DFT results

We ran r²SCAN0 on HgCdSe2 [P3m1] (on the lattice of HgZnSe2) and found that its theoretical Eg (direct) is 1.625 eV.
When InAlNSb [P-4m2] is calculated with r2SCAN (remark: without LO-TO splitting), the maximum zone-center phonon frequency (no LO-TO splitting) is 569 cm^-1.
We ran LDA on RuCoNi2 [C2/m] (on the lattice of FeCoNi2) and found that its Fermi velocity averaged over the Fermi surface is 2.369 10⁵ m/s.
When hexagonal gadolinia [P-3m1] is calculated with LDA (VWN), the max. atomic spin moment ms is 6.874 μB.
When BaAl4 [I4/mmm] (at 8 GPa) is calculated with r2SCAN, the density of states within about 0.2 eV of the Fermi energy is 0.225 states/eV per atom.
When LiCaMg2 [P4/mmm] (+1.2% biaxial strain in the (001) plane) is calculated with PBE+D3(BJ), the density of states within about 0.2 eV of the Fermi energy is 0.544 states/eV per atom, the strain-induced change in total energy is 1.102 meV per atom and the average in-plane normal stress (+ tensile, − compressive) is 0.581 GPa.
We ran PBEsol on SnSi3 [P-4m2] and found that its stiffness matrix element C44 is 56.21 GPa, its Poisson's ratio (Voigt–Reuss–Hill average) is 0.245, its theoretical Vickers hardness (Hv, empirical model) is 7.017 GPa, its longitudinal sound speed in the polycrystalline material is 6.160 km s⁻¹, its transverse elastic wave velocity in the polycrystal is 3.579 km s⁻¹ and its Debye temperature from elastic constants is 414.4 K.
When Sn4S3Se5 [Cm] (Cm order with 33% unlike pairs) is calculated with LDA, the theoretical band gap Eg is 0.48 eV.